Calculated properties

[r2SCAN+rVV10] bare molybdenum(110), reaction GaMe3 → C3H8Ga* + H* (by C-H scission; GaMe3 = trimethylgallium) at a full inhibitor layer of butanethiol (bound by BuSH → C4H9S* + ½ H2; 5.9 per nm²), 1.54 nm² cell (remark: not checked against measurements): reaction energy (from the separated reactants to the adsorbed products) = 0.95 eV
[CCSD(T)//ωB97X-D3(BJ)] gas-phase dissociation styrene → C8H7 (SMILES [CH]=Cc1ccccc1) + H (remark: not checked against measurements): bond dissociation energy at 0 K = 4.72 eV
[r2SCAN meta-GGA] low-density amorphous InGaZnO₄ (5.24 g/cm³), O atom (bonded to 2 In and 2 Zn at 1.89 to 2.19 Å), defect-free, quenched sample 8 (remark: such values missed their lab check; a learned potential made the glass; the sign means little, as η is near 1): quadrupole coupling C_Q of ¹⁷O = 1.59 MHz, field-gradient asymmetry η = 0.94
[rev-vdW-DF2 on r2SCAN+rVV10 geometries] amorphous hydrogenated silicon with 10 at.% hydrogen content (simulated as H₁₂Si₁₀₈), one H2O molecule, at one cell's bottleneck, in a ring of 8 Si atoms, centred 1.77 Å from the nearest atom of the undisturbed glass, closest contact O to Si 1.91 Å (remark: not checked against measurements; a learned potential made the glass; bonds of the glass change; for the intact gas, which may also react with the glass; a lower path may be missing): barrier to permeation (highest point of the easiest path through the glass, relative to the free gas) = 2.50 eV, barrier to diffusion (highest point of the easiest path through the glass, relative to the lowest site) = 3.07 eV
[harmonic transition-state theory on RPBE//rev-vdW-DF2] the reaction CHOH* → COH* + H* on Si-terminated C49-TiSi2(021) (axes a < c < b): log10 of the forward rate constant in s⁻¹ (200 °C) = 5.7, log10 of the forward rate constant in s⁻¹ (300 °C) = 7.0, log10 of the forward rate constant in s⁻¹ (400 °C) = 8.0, log10 of the backward rate constant in s⁻¹ (300 °C, per site at unit coverages) = 4.0
[r2SCAN + T-matrix and Boltzmann transport] zincblende GaP [F4̄3m, #216], point defect As_Ga, charge +2, no free-carrier scattering, 1e20 defects/cm³ (remark: this method missed its lab check on dopants that give free carriers; the defect's scattering is probably a little low): lattice thermal conductivity at 200 K = 124 W/(m K), lattice thermal conductivity at 400 K = 59.1 W/(m K), lattice thermal conductivity at 600 K = 37.5 W/(m K)
[r2SCAN+rVV10] β-Si₃N₄(0001) surface bearing 6.0 NH₂ and 6.0 NH per nm², with adsorbed GeCl₄, coverage 0.67 per nm², intact (remark: a bond of the surface opens): net Bader charge on the adsorbate = -0.35 e, vacuum level shift on adsorption = 1.85 eV
[HSE06 hybrid DFT] As on Ga's site with added H near the interface of Al2O3 on As-terminated In0.5Ga0.5As(001), 8.3 Å into the In0.5Ga0.5As from interface 1, the upper As-terminated (001) face of In0.5Ga0.5As against Al2O3 (remark: one site in one model; the passivant doesn't stay bonded at the defect; not checked against measurements): passivation reaction energy (negative if exothermic) exchanging atoms with H2 molecules (Fermi level at mid-gap of In0.5Ga0.5As) = 0.16 eV